Calculated properties

Task: estimate the PBE result for Pb3Sn2S2Se3 [R3m].
Answer: effective mass of electrons 0.21 m_0

Task: estimate the vdW-DF result for hexagonal MoAs [P63/mmc, #194].
Answer: calculated energy gap 0.00 eV

Task: estimate the r²SCAN result for Co2Mn3SbO8 [R-3m].
Answer: maximum local spin moment 4.290 Bohr magnetons

Q: What does HSE06@PBE give for trigonal ZrSi3O8 [P3m1, #156]?
A: The calculated direct gap Eg,dir is 6.168 eV.

Q: What does PBEsol give for rhombohedral CdZn2Ga2O6 [R3m, #160] (remark: doubtful: it includes the strain energy of another functional's geometry)?
A: The enthalpy of formation is -1.55 eV per atom.

Q: What does PET-OMAD-S (machine-learned potential) give for TaNbCN [Amm2] (started as Pm)?
A: The lowest zone-center optical phonon frequency (negative if imaginary) is -63.05 1/cm.

Task: estimate the SevenNet-0+D3(BJ) (machine-learned potential) result for Ba2ZrTiO6 [P4mm].
Answer: volume 14.2 Å³/atom

Q: What does MACE-MPA-0 (machine-learned potential) give for orthorhombic Fe2Co3Pd3 [Pmmm, #47]?
A: The volume is 13.2 Å³/atom.

Task: estimate the SevenNet-0 (machine-learned potential) result for MnAg [Pm-3m] (remark: not the ground state).
Answer: Hill-averaged shear modulus GH 16.42 GPa, E_Hill 47.08 GPa, elastic stiffness constant C11 122.4 GPa, elastic stiffness constant C12 115.1 GPa, elastic stiffness constant C44 38.87 GPa and polycrystalline Poisson's ratio ν (Hill average) 0.433

Task: estimate the LDA result for monoclinic SnSi3O8 [C2/m, #12] (+1.5% shear strain between [100] and [010]).
Answer: effective mass of electrons 0.35 m_0

Q: What does CHGNet 0.3.0 (machine-learned potential) give for rhombohedral KRbPt2O3 [R-3m, #166] (remark: without LO-TO splitting)?
A: The highest-frequency Γ mode without LO–TO splitting is 705 1/cm.

When unstrained KAlSiO4 (kalsilite, P63) is measured, a = 5.16, c = 8.69 Å and the density is 2.621 g/cm³ (X-ray).
Task: estimate the PBEsol result for kalsilite (KAlSiO4) [P63] (-3% biaxial strain in the (11-20) plane).
Answer: unit-cell edge length c 8.543 Å, mass density 2.701 g cm⁻³, average distance from each atom to its closest neighbor 1.806 Å, smallest first-neighbour distance of potassium 2.831 Å, maximum first-shell K–neighbour separation r_max 2.975 Å and strain component in the direction normal to (11-20) 1.870 %